Task: estimate the r²SCAN result for W₇Zr₂₄N₄₈Te (space group Cm).
Answer: density 7.08 g/cm³, energy above competing phases 42 meV/atom and cohesive energy 6.65 eV/atom

Q: What does r2SCAN+rVV10 give for Ca6Sn2O (space group Fm-3m)?
A: The density is 3.50 g/cm³, the energy above competing phases is 27 meV/atom and the cohesive energy is 3.82 eV/atom.

Task: estimate the r²SCAN result for InZr₂C MAX phase.
Answer: density 6.98 g/cm³, energy above competing phases -36 meV/atom, cohesive energy 6.18 eV/atom and states at Fermi level 0.26 per eV per atom
Experiment gives InZr2C (P63/mmc) a density of 7.1 g/cm³.

Q: What does r2SCAN+rVV10 give for Ga4SnSb2Se (space group I-42m)?
A: The density is 5.44 g/cm³, the energy above competing phases is 47 meV/atom and the cohesive energy is 3.21 eV/atom.

Q: What does r2SCAN+rVV10 give for rock-salt yttrium monoantimonide (space group Fm-3m)?
A: The density is 5.92 g/cm³, the cohesive energy is 4.97 eV/atom and the states at Fermi level is 0.111 per eV per atom.
Experimentally, YSb (Fm-3m) has a density of 5.97 g/cm³ (cubic) and a cohesive energy of 911 kJ/mol, or 4.72 eV per atom (heats of formation).

Task: estimate the r²SCAN result for Al₃LuC₃ (space group P6₃/mmc).
Answer: density 5.73 g/cm³, energy above competing phases -85 meV/atom and cohesive energy 5.89 eV/atom

Task: estimate the r²SCAN result for Al₂Ba₃P₄ (space group Pnma).
Answer: density 3.97 g/cm³, energy above competing phases -14 meV/atom and cohesive energy 4.17 eV/atom
When Al2Ba3P4 (orthorhombic) is measured, the density is 4.042 g/cm³ (200 K, X-ray density).

Q: What does r2SCAN+U give for Cu₁₆Bi₇SeO₃₂ (space group C2)?
A: The density is 7.89 g/cm³, the energy above competing phases is 74 meV/atom and the states at Fermi level is 0.09 per eV per atom.

Q: What does r2SCAN+rVV10 give for Ag2Ga2Te3Se (space group C2)?
A: The density is 5.92 g/cm³, the energy above competing phases is 9 meV/atom and the cohesive energy is 3.17 eV/atom.

Q: What does r²SCAN give for Pt2CuZn (space group P4/mmm)?
A: The density is 15.61 g/cm³, the energy above competing phases is 2 meV/atom, the cohesive energy is 4.60 eV/atom and the states at Fermi level is 0.35 per eV per atom.

Q: What does r2SCAN+U give for W₂CrNaO₈ (space group P2/c)?
A: The density is 6.81 g/cm³ and the energy above competing phases is -8 meV/atom.

Task: estimate the r²SCAN result for Ni₁₀SrSb₆ (space group Pnma).
Answer: density 8.03 g/cm³, energy above competing phases 55 meV/atom, cohesive energy 3.97 eV/atom and states at Fermi level 0.40 per eV per atom

Q: What does r2SCAN+rVV10 give for BiGaTe2 (space group R-3m)?
A: The density is 7.32 g/cm³, the energy above competing phases is 111 meV/atom and the cohesive energy is 2.86 eV/atom.

Task: estimate the r²SCAN result for CuAu-ordered Ga2AsP (space group P-4m2).
Answer: density 4.75 g/cm³, energy above competing phases 8 meV/atom and cohesive energy 3.47 eV/atom

Task: estimate the r²SCAN result for Al₄FeMn₃ (space group I4/mmm).
Answer: density 5.00 g/cm³, energy above competing phases 2 meV/atom, cohesive energy 3.90 eV/atom and states at Fermi level 0.59 per eV per atom

Task: estimate the r2SCAN+rVV10 result for Y2ReAl3 (space group P63/mmc).
Answer: density 6.36 g/cm³, energy above competing phases -2 meV/atom, cohesive energy 5.15 eV/atom and states at Fermi level 0.39 per eV per atom

Q: What does r²SCAN give for Ga₃Fe₅ (space group Cmmm)?
A: The density is 7.98 g/cm³, the energy above competing phases is 27 meV/atom, the cohesive energy is 4.07 eV/atom and the states at Fermi level is 0.36 per eV per atom.

Task: estimate the r²SCAN result for half-Heusler ScPtSb (space group F-43m).
Answer: density 9.38 g/cm³, energy above competing phases -265 meV/atom and cohesive energy 5.39 eV/atom

Task: estimate the r²SCAN result for BiPd₅Mg (space group P4/mmm).
Answer: density 10.41 g/cm³, energy above competing phases 10 meV/atom, cohesive energy 3.88 eV/atom and states at Fermi level 0.36 per eV per atom

Q: What does r²SCAN give for Mg2SnSiP4 (space group I-4)?
A: The density is 2.89 g/cm³, the energy above competing phases is 4 meV/atom and the cohesive energy is 3.58 eV/atom.

Task: estimate the r²SCAN result for iridium diboride (space group C2/m).
Answer: density 12.65 g/cm³, energy above competing phases 134 meV/atom, cohesive energy 6.55 eV/atom and states at Fermi level 0.39 per eV per atom

Q: What does r²SCAN give for Sr₆HoScB₆O₁₈ (space group R-3)?
A: The density is 4.51 g/cm³ and the energy above competing phases is -8 meV/atom.

Q: What does r2SCAN+rVV10 give for PaInO₄ (space group I4₁/amd)?
A: The density is 9.21 g/cm³, the energy above competing phases is 42 meV/atom and the cohesive energy is 6.51 eV/atom.

Task: estimate the r²SCAN result for anti-CdCl2-type yttrium hypocarbide.
Answer: density 4.53 g/cm³, cohesive energy 5.70 eV/atom and states at Fermi level 0.412 per eV per atom